{"formula": "RuCu3Al6", "sg": "P3m1, trigonal", "case": "sheared by +3.6% between the [1-100] and [0001] axes", "xc": "LDA", "calculated VBM–CBM gap [eV]": 0.0}